Simulation summary

- one Pt atom adsorbed on the Rh(111) slab with an applied equibiaxial tensile strain of 3%: GGA-PBEsol distance to the nearest Rh atom (at its lowest site) 2.49 Å, height above the clean surface's outermost atom (at its lowest site) 1.78 Å, Bader charge (at its lowest site) -0.23 e, magnitude of its Hirshfeld spin moment (at its lowest site) 0.00 μB, energy in the hcp hollow less that in the fcc hollow -0.002 eV